Simulation summary

When Cu2LiF6 [P4_2/mnm, #136] is calculated with a test of r2SCAN's magnetic order (no splitting calculated), the HSE06 mean altermagnetic band splitting is 0.000 eV.

When MnZnF4 [I4_1md, #109] is calculated with a study of an altermagnet's splitting in HSE06 (with r2SCAN+U's k-mesh correction), the HSE06 mean altermagnetic band splitting is 0.064 eV.

We ran a test of r2SCAN's magnetic order (no splitting calculated) on TlCuMnS2 [I-4m2] and found that its HSE06 mean altermagnetic band splitting is 0.000 eV.

When CoICl [Cc, #9] is calculated with a study of an altermagnet's splitting in HSE06 (with r2SCAN's k-mesh correction) (remark: from a coarse k-mesh), the HSE06 mean altermagnetic band splitting is 0.078 eV.

We ran a study of an altermagnet's splitting in HSE06 (with r2SCAN+rVV10's k-mesh correction) on RbRu2O5Cl [Cm] and found that its HSE06 mean altermagnetic band splitting is 0.087 eV.

We ran a test of r2SCAN+U's magnetic order (no splitting calculated) on Fe2LiKCs4F12 [R-3m, #166] and found that its HSE06 mean altermagnetic band splitting is 0.000 eV.

When KOsO4 [I41/a] is calculated with a test of r2SCAN+rVV10's magnetic order (no splitting calculated), the HSE06 mean altermagnetic band splitting is 0.000 eV.

When Fe2TiNa4As4 [I-42m, #121] is calculated with a test of r2SCAN+rVV10's magnetic order (no splitting calculated), the HSE06 mean altermagnetic band splitting is 0.000 eV.

When Pd3Cu2F10 [P2_1/c, #14] is calculated with a study of an altermagnet's splitting in HSE06 (with r2SCAN's k-mesh correction) (remark: from a coarse k-mesh), the HSE06 mean altermagnetic band splitting is 0.067 eV.

We ran a test of r2SCAN+U's magnetic order (no splitting calculated) on ReFeNiO6 [P4_2nm, #102] and found that its HSE06 mean altermagnetic band splitting is 0.000 eV.

When FeRbCl3 [I4/mcm, #140] is calculated with a study of an altermagnet's splitting in HSE06 (with r2SCAN's k-mesh correction) (remark: from a coarse k-mesh), the HSE06 mean altermagnetic band splitting is 0.062 eV.

When TaFeO4 [P2_1/c, #14] is calculated with a test of r2SCAN+rVV10's magnetic order (no splitting calculated), the HSE06 mean altermagnetic band splitting is 0.000 eV.

We ran a test of r2SCAN+U's magnetic order (no splitting calculated) on CoB2O4 [C2/c, #15] and found that its HSE06 mean altermagnetic band splitting is 0.000 eV.

When PdNiF4 [P-42_1m, #113] is calculated with a study of an altermagnet's splitting in HSE06 (with r2SCAN's k-mesh correction) (remark: from a coarse k-mesh), the HSE06 mean altermagnetic band splitting is 0.041 eV.

We ran a study of an altermagnet's splitting in HSE06 (with r2SCAN+U's k-mesh correction) on Fe3ZnO4 [P4_2/mmc, #131] (remark: from a coarse k-mesh) and found that its HSE06 mean altermagnetic band splitting is 0.793 eV.

When CoMn2F6 [P42/mnm] is calculated with a study of an altermagnet's splitting in HSE06 (with r2SCAN+U's k-mesh correction), the HSE06 mean altermagnetic band splitting is 0.046 eV.